DFT results

Task: estimate the r2SCAN+rVV10 with PBEsol's Born charges and ε∞ result for a coherent rutile TiO2/GeO2 multilayer with periodic (101) stacking (1/3 cation-layer stacking, stress-free P21/c structure, axes of ideal rutile, monodomain, clamped-cell response at 0 K) (remark: this method missed its lab check; undoped rutile TiO2 comes out much too soft).
Answer: mean static permittivity 54.8, static permittivity normal to the layers 17.8, static permittivity along a 65.9, static permittivity along b 71.2 and static permittivity along c 27.4

Q: What does DFT-HSE06 give for monoclinic (P21/c) HfO2 with Si on 6.25% of the cation sites and Sn on 6.25% of the cation sites (stress-free, one quasi-random Hf28Si2Sn2O64 cell)?
A: The mean static permittivity (at fixed strain) is 17.2, the lowest principal static permittivity (at fixed strain) is 14.4, the middle principal static permittivity (at fixed strain) is 17.2 and the highest principal static permittivity (at fixed strain) is 19.9.

Task: estimate the r2SCAN+rVV10 with PBEsol's Born charges and ε∞ result for perovskite SrTiO3 with 2 Pb for Sr in 8 formula units (one quasi-random cell, stress-free, space group Pm, pseudocubic axes a ≤ b ≤ c, single domain at 0 K and fixed strain) (remark: this method missed its lab check; a very soft mode makes the permittivity uncertain along one axis; the cell is polar, so this may be a frozen ferroelectric's response; omits the quantum motion that keeps real SrTiO3 non-polar).
Answer: mean static permittivity 570, static permittivity along a 1340, static permittivity along b 251 and static permittivity along c 117

Task: estimate the r2SCAN+rVV10 result for the tetragonal (P42/nmc) phase of Hf0.25Zr0.75O2 doped with Y on 6.25% of cation sites, with 1.56% of the O sites vacant for charge compensation (stress-free, Zr23Hf7Y2O63 SQS supercell, one configuration) (remark: this method missed its lab check).
Answer: mean static permittivity (at fixed strain) 45.1, lowest principal static permittivity (at fixed strain) 20.8, middle principal static permittivity (at fixed strain) 54.2 and highest principal static permittivity (at fixed strain) 60.3